Computed values

PBEsol on HSE06 geometries gives the (In$_{\mathrm{Ge}}$–Vac$_{\mathrm{Ge}}$) defect complex in diamond-cubic Ge (Fd$\bar{3}$m) (at the measured lattice, charge 0, spin 1/2, about C2h symmetry, nucleus: Ge with 4 Ge at 2.45 to 2.48 Å, 4.16 Å from the atom with the most spin, mean of 2 alike) (remark: probably depends on the cell's size; sensitive to the k-mesh; rough, as it's sensitive to the k-mesh; the isotropic part lacks core polarization) a ⁷³Ge Fermi contact hyperfine interaction of -7.52 MHz and an anisotropic ⁷³Ge hyperfine coupling constant b (A∥ = a + 2b) of -0.47 MHz.
r2SCAN predicts that an O atom (bonded to 4 In; 3.20 Å from the defect) at interstitial H (charge -1; as H on metal; nearest metals In at 1.8 Å, Zn at 2.2 Å, In at 2.8 Å, In at 3.2 Å and In at 3.2 Å) in amorphous indium gallium zinc oxide with an atomic ratio of In:Ga:Zn = 10:1:1 (remark: such values missed their lab check; a learned potential made the glass; usually not the lowest form at this charge; includes a lasting rearrangement of the glass) has a ¹⁷O quadrupolar coupling constant C_Q of 1.16 MHz and an asymmetry η$_{Q}$ of the quadrupole coupling tensor of 0.07.
r2SCAN ΔSCF on r2SCAN+rVV10 geometries predicts that an O atom (in MoO2; bonded to Mo) of the adsorbed product of the step O-H* + O-MoO2Cl* → (O)2MoO2* + HCl (earlier: MoO2Cl2 binds at O-H and loses Cl as HCl) on hydroxylated monoclinic HfO$_{2}$(001) surface (7.6 bridging OH/nm²) (at a coverage of 0.95/nm²) (remark: its lab check passed, but had no case like this; the product may have lower forms) has an O 1s binding energy (referenced to the vacuum level of the adsorbate-free surface, calibrated to one measured line) of 535.78 eV, a ΔE$_{B}$(O 1s) relative to the substrate line of 0.48 eV, an O 1s CLS in the initial-state approximation, relative to the substrate peak of 0.74 eV and a screening component of the substrate-referenced oxygen 1s binding-energy shift of -0.26 eV.
rev-vdW-DF2 gives CH2OH adsorbed on Ru(0001) precovered with 5.9 CO per nm² (1.02 nm² cell) (remark: this method missed its lab check on clean surfaces) a formation energy referenced to gas-phase CH$_{4}$, H$_{2}$O and H$_{2}$ of 0.61 eV and a change in adsorbate binding energy from the clean surface (positive = weakened, negative = strengthened) of -0.17 eV.
ωB97M-V with measured sublimation enthalpies and rev-vdW-DF2's formation energy of the solid gives the reaction 1/2 [ScCl3]2(g) + 5/2 SiH2I2(g) → ScSi(s) + 3/2 SiCl2(g) + 5/2 H2(g) + 5 I(g) (remark: this method missed its lab check) a reaction enthalpy at 298 K of 11.39 eV.
rev-vdW-DF2 gives the reaction 1/2 [Cu(Me-amd)]2(g) + [Al(CH3)2Cl]2(g) → Cu(s) + Al(Me-amd)Cl2(g) + Al(CH3)3(g) + CH3(g) (Me-amd: N,N'-dimethylacetamidinate) (remark: this method missed its lab check, putting depositions too far uphill) a reaction energy (electronic) of 1.17 eV, a reaction free energy ΔG(T = 200 °C, p$_{i}$ = 1 bar for each gas) of -0.24 eV, a reaction free energy ΔG(T = 300 °C, p$_{i}$ = 1 bar for each gas) of -0.51 eV and a reaction free energy ΔG(T = 400 °C, p$_{i}$ = 1 bar for each gas) of -0.77 eV.
PBEsol on r2SCAN+rVV10 geometries gives La dopant on the Al sublattice at the (10$\bar{1}$0)-plane 180° domain wall in wurtzite AlN (zigzag IDB*, defect charge 0 e, 1 defect/185 Å² of domain wall) (remark: not checked against measurements; a deeper place may be missing) a defect-to-DW binding energy (positive means attraction) of 0.057 eV.
HSE06 gives the (Al$_{\mathrm{Ga}}$–Mg$_{\mathrm{Ga}}$) defect complex in β-Ga$_{2}$O$_{3}$ (C2/m) (charge +1, spin 1, on the Ga site with 6 O at a mean 2.00 Å and the Ga site with 6 O at a mean 2.00 Å, about C1 symmetry, nucleus: O with 1 Ga at 1.93 Å, 1 Al at 2.00 Å and 1 Mg at 2.16 Å, 3.23 Å from the atom with the most spin) a ¹⁷O principal hyperfine coupling constant (smallest in magnitude) of 37.0 MHz, an oxygen-17 hyperfine interaction tensor eigenvalue with the middle absolute value of 37.8 MHz, a ¹⁷O A-tensor eigenvalue of largest magnitude of -154 MHz and a core correction A$_{1c}$ to the ¹⁷O Fermi-contact hyperfine coupling of 54.1 MHz.
r2SCAN-D4/SMD//B3LYP-D4 predicts that the splitting of the silicon model compound Si(SiH$_{3}$)F$_{2}$-SiH$_{3}$ at the Si-Si bond by the HF$_{2}$⁻ anion in water (1 extra explicit H2O, 1 M etchant, associative mechanism) (remark: this method missed its lab check; with so few waters the barrier may be far off) has a Gibbs free energy of activation ΔG‡ at 25 °C for the greatest climb from the reactants or any previously reached minimum of 54.1 kJ/mol and a log10 of the Eyring rate constant per bond (s⁻¹) at 25 °C and 1 M etchant of 3.3.
r2SCAN+rVV10 gives the reaction O-H* + Zr(NEtMe)4 → O-Zr(NEtMe)3* + HNEtMe (first ligand exchange) on hydroxyl-covered (0001) face of hexagonal La$_{2}$O$_{3}$ with an areal density of 10.0 OH nm⁻² (surface supercell of 1.20 nm²) a d(Zr-O) of the new bond, product of 2.23 Å.
r2SCAN predicts that an O atom (bonded to 2 In and 2 Zn; 3.92 Å from the defect) at an O vacancy (charge +2; the missing O was bonded to 4 In; nearest metals In at 1.8 Å, In at 2.4 Å, In at 2.9 Å, In at 3.0 Å and Zn at 3.2 Å) in amorphous In-Zn-O with In:Zn = 5:1 (remark: not checked against measurements; a learned potential made the glass; without the cell's charged background, about 0.2 eV higher per unit of positive charge; with the core hole its sign may differ) has an O 1s binding energy shift without final-state effects, relative to the O average in the defect-free film of -0.51 eV and an initial-state O 1s core-level binding energy shift relative to the same atom in the defect-free structure of -0.39 eV.
r2SCAN predicts that an O atom (bonded to 3 In; 3.30 Å from the defect) at an O vacancy (charge +2; the missing O was bonded to 4 In; nearest metals In at 2.2 Å, In at 2.5 Å, In at 2.6 Å, In at 2.7 Å and In at 3.1 Å) in amorphous indium gallium zinc oxide with an atomic ratio of In:Ga:Zn = 3:1:1 (remark: such values missed their lab check; a learned potential made the glass) has a ¹⁷O quadrupolar coupling constant C_Q of 5.21 MHz and an asymmetry η$_{Q}$ of the quadrupole coupling tensor of 0.39.
G0W0@ωB97X-D3(BJ)//ωB97X-D3(BJ) predicts that gaseous SiCl2(OiPr) (name: dichloro(isopropoxo)silicon) (remark: not checked against measurements) has a negative of the energy of occupied level 7 relative to vacuum, counted from the highest, degenerate levels grouped of 12.8 eV, a negative of the energy of occupied level 8 relative to vacuum, counted from the highest, degenerate levels grouped of 13.1 eV, a negative of the energy of occupied level 9 relative to vacuum, counted from the highest, degenerate levels grouped of 13.4 eV, a negative of the energy of occupied level 10 relative to vacuum, counted from the highest, degenerate levels grouped of 13.7 eV, a negative of the energy of occupied level 11 relative to vacuum, counted from the highest, degenerate levels grouped of 14.0 eV and a negative of the energy of occupied level 12 relative to vacuum, counted from the highest, degenerate levels grouped of 14.3 eV.
PBEsol gives Pd diffusion along the coincidence interface of Rh(111) with Ti-terminated TiN(111) (matched at 16:13 surface cells, rotated by 13.9°, TiN strained by -0.4% and -0.4%) (remark: the same calculation in r2SCAN missed its lab check; an idealized interface; metastable, as the host can rebuild around the defect) a solute segregation energy from the preferred site in bulk rhodium (negative for binding) of -0.19 eV.
LAK on r2SCAN geometries predicts that a Ga atom (bonded to 4 O; 2.84 Å from the defect) at an O vacancy holding one H (charge +1; as H on metal; the missing O was bonded to 2 Ga and 1 Zn; nearest metals Ga at 1.8 Å, Zn at 2.0 Å, Ga at 2.8 Å, Zn at 3.3 Å and Ga at 3.5 Å) in amorphous indium gallium zinc oxide with an atomic ratio of In:Ga:Zn = 1:3:2 (remark: such values missed their lab check; a learned potential made the glass; includes a lasting rearrangement of the glass) has a ⁷¹Ga QCC (C_Q) of 22.6 MHz.
r2SCAN-D4//ωB97X-D3(BJ) gives the gas-phase dissociative ionization e⁻ + AsMe2(OiPr) → AsMe(OiPr) + CH3⁺ + 2 e⁻ (remark: not checked against measurements) a thermochemical threshold E$_{th}$(0 K) of 12.59 eV.
LAK on r2SCAN geometries gives an In atom (bonded to 6 O; 2.78 Å from the defect) at interstitial H (charge +1; as a hydroxyl; nearest metals In at 2.6 Å, In at 2.6 Å, In at 2.6 Å, In at 2.7 Å and In at 2.8 Å) in In$_{2}$O$_{3}$ with an amorphous structure (remark: such values missed their lab check, which had only other elements; a learned potential made the glass) a ¹¹⁵In NMR quadrupolar coupling parameter C_Q of -241 MHz.
r2SCAN+rVV10//rev-vdW-DF2 gives the splitting of surface-bound HCOOH into surface-bound HCOO and H on the molybdenum (110) surface already carrying 2.3 ethylcyclopentadienyl ligands per square nanometer (A = 1.75 nm²) (remark: not checked against measurements) a reaction energy E$_{rxn}$, non-interacting separate adsorbates of -1.51 eV.
r2SCAN+rVV10 predicts that OH adsorbed on bare 4H-SiC(11-20) (coverage 0.93 per nm², intact) has a length of the shortest adsorbate-to-surface O-Si bond of 1.63 Å and a largest Δr(O–H) upon adsorption of -0.008 Å.
r2SCAN predicts that an O atom (bonded to 1 In and 2 Ga; 3.56 Å from the defect) at interstitial H (charge +1; as a hydroxyl; nearest metals Ga at 2.5 Å, Ga at 2.5 Å, Zn at 2.6 Å, In at 2.7 Å and In at 2.7 Å) in amorphous indium gallium zinc oxide with an atomic ratio of In:Ga:Zn = 2:1:2 (remark: such values missed their lab check; a learned potential made the glass; includes a lasting rearrangement of the glass) has a ¹⁷O quadrupolar coupling constant C_Q of 5.52 MHz and an asymmetry η$_{Q}$ of the quadrupole coupling tensor of 0.10.
r2SCAN with semicore states predicts that an In atom (bonded to 6 O at 2.07 to 2.47 Å) in amorphous In-Zn-O with In:Zn = 1:2 (quenched, defect-free, sample ID 3) (remark: such values missed their lab check, which had only other elements; a learned potential made the glass) has a ¹¹⁵In NMR quadrupolar coupling parameter C_Q of 369 MHz.
HSE06 predicts that O interstitial in amorphous In-Ga-Zn-O (In:Ga:Zn = 2:1:3) (at a site where it rests at charge 0 as a peroxide ion, with O bonded to Zn at 1.95 Å, Zn at 2.13 Å, In at 2.24 Å, and O bonded to Zn at 2.02 Å, Ga at 2.16 Å, Zn at 2.47 Å, Fermi level at the conduction band minimum, against ½O2) (remark: a learned potential made the glass; not checked against measurements, and a related check on crystals missed; a single hole may be bound too weakly; one site in one model; a lower form of another sort isn't counted) has an E$_{f}$ (q = -1) of 0.71 eV.
binary-encounter-Bethe (BEB) theory on Hartree-Fock orbitals with an ωB97M-V threshold predicts that gaseous InMe2(NHMe) (name: dimethyl(methylamido)indium) (remark: this method missed its lab check) has a peak total electron-impact ionisation cross-section of 15.7 Å².
PBEsol ΔSCF on r2SCAN geometries predicts that B on C's site next to S on C's site in C (Fd-3m) (charge -1, atom: B with 3 C at 1.55 to 1.57 Å and 1 S at 1.75 Å, part of the defect) (remark: such values missed their lab check, which had only other elements; one k-point can split like atoms by about 0.3 eV) has a B 1s BE shift referenced to the boron-on-carbon defect with charge -1 of 0.80 eV.
r2SCAN predicts that Mg replacing Ti at the (113) twin boundary in C54-phase TiSi$_{2}$ (on the Ti site 1.2 Å from the boundary plane, 1 solute atom per 0.72 nm², a < b < c setting) (remark: not checked against measurements) has a bulk-to-segregation-site energy difference for the solute, substitutional in bulk TiSi$_{2}$ as reference (negative = exothermic segregation) of -1.37 eV.
HSE06 predicts that the (F$_{\mathrm{O}}$–H$_{\mathrm{i}}$) defect complex in HfSiO$_{4}$ (I4$_{1}$/amd) (charge -1, spin 1/2, about C1 symmetry, nucleus: H with 1 Si at 1.47 Å, part of the defect, 2.63 Å from the atom with the most spin) (remark: this charge is never the stable one) has a ¹H A-tensor principal component of least magnitude of 0.73 MHz, an intermediate-magnitude principal value of the ¹H hyperfine tensor of -22.4 MHz and a ¹H principal hyperfine coupling constant (largest in magnitude) of -24.3 MHz.
G0W0@ωB97X-D3(BJ)//ωB97X-D3(BJ) predicts that gaseous B(CO) (name: carbonylboron) (remark: not checked against measurements) has a negative of the energy of occupied level 1 relative to vacuum, counted from the highest, degenerate levels grouped of 9.9 eV, a negative of the energy of occupied level 2 relative to vacuum, counted from the highest, degenerate levels grouped of 12.4 eV, a negative of the energy of occupied level 3 relative to vacuum, counted from the highest, degenerate levels grouped of 15.2 eV, a negative of the energy of occupied level 4 relative to vacuum, counted from the highest, degenerate levels grouped of 16.4 eV, a negative of the energy of occupied level 5 relative to vacuum, counted from the highest, degenerate levels grouped of 17.3 eV and a negative of the energy of occupied level 6 relative to vacuum, counted from the highest, degenerate levels grouped of 18.1 eV.
r2SCAN gives Cd-doped SiGe (F-43m, 3.7×10²⁰ cm⁻³, 1.56% of Si sites substituted) (chemically ordered alloy, ordered neutral dopants, lattice constants fixed at pristine r2SCAN values, dopant site symmetry -43m) (remark: not checked against measurements) an average distance from Cd to its nearest neighbors of 2.540 Å, a Cd offset from the regular lattice position of 0.00 Å and an average nearest-neighbor distance of the replaced atom in the undoped crystal of 2.402 Å.
ωB97M-V/SMD//B3LYP-D4 predicts that the oxidation of the Ge–Si bond in SiGe (modeled by the cluster GeH$_{3}$-SiH$_{3}$) by H$_{2}$O$_{2}$ combined with HCl in aqueous solution (concerted oxidation pathway, 3 extra explicit waters, 1 mol L⁻¹ pre-associated etchant) (remark: this method missed its lab check; ωB97M-V's barriers for Ge and SiGe are far above those from measured etch rates) has a gas-phase electronic energy term in the Gibbs free energy barrier ΔG‡ at 25 °C of 146.3 kJ/mol, a continuum solvation correction ΔΔG_solv to the free-energy barrier at 25 °C of -57.4 kJ/mol, a zero-point energy contribution to the Gibbs free energy of activation at 25 °C of -0.9 kJ/mol, a ΔH$_{therm}$ contribution to ΔG‡(25 °C) of -0.4 kJ/mol and an entropy term (-TΔS) of the free energy barrier at 25 °C of 49.2 kJ/mol.
r2SCAN-D4//rev-vdW-DF2 gives solid Ce(dmap)4 (molecular solid, space group P6122, 6 formula units in the primitive cell) (remark: the same calculation in rev-vdW-DF2 missed its lab check on differences between like compounds) a static sublimation energy without vibrational contributions of 115.8 kJ/mol, a heat of sublimation at 298 K (approximated as static energy − 2RT) of 110.8 kJ/mol and a D4 vdW part of the vibrationless sublimation energy of 85.4 kJ/mol.
B3LYP-D4/C-PCM predicts that the second transition state in the aqueous oxidation of the Si-Si bond of SiH(OH)2-SiH3 (a cluster model of silicon) by H2O2 with F⁻ (3 further explicit waters, etchant at 1 mol/L, its parts already together, multistep oxidation; at this point: Si-O forms, Si-Si breaks, O-O breaks and 2 H transfers) has a Si(central)–Si(leaving) bond length of 2.473 Å and an unsigned wavenumber of the imaginary mode of 346 cm⁻¹.
ωB97M-V//r2SCAN+rVV10 predicts that the reaction OH* + HCOOH → O2CH* + H2O (surface group's replacement) on anatase TiO$_{2}$(001) ALD starting surface with 4.7 terminal hydroxyls (OH) per nm² (surface supercell of 1.28 nm²) (remark: not checked against measurements; a higher saddle may lie on the way; the saddle covers only a later part of the step; the saddle covers only part of the step) has a reverse barrier from the adsorbed products of -0.01 eV.